According to MACE-MPA-0 (machine-learned potential), a neutral Cu vacancy (next to 3 Al, 10 Cu and 1 Ru) in RuNiCu9Al in P3m1 (36-atom cell, from the pure elements) has a formation energy of 0.73 eV.

According to DFT-HSE06, the (110) Cs₂ScAgF₆ surface in Fm3̄m (slab thickness = 6.3 Å) has a theoretical smallest direct gap of 5.206 eV.